- CoCuNi2 (No. 139): WC magnetic moment 0.69 μB/atom
- IrPdSr4(001) slab (No. 15), 9.6 Å film: PET-MAD-S 1.6 (machine-learned potential) surface energy 0.49 J/m2
- In3PdRu2Sc3 (No. 189): r2SCAN+SOC (remark: doubtful: it includes the strain energy of another functional's geometry) formation energy -0.55 eV/atom
- CrB-type YGe (Cmcm), (100) surface, 10.6 Å film: r2SCAN+rVV10 work function 3.88 eV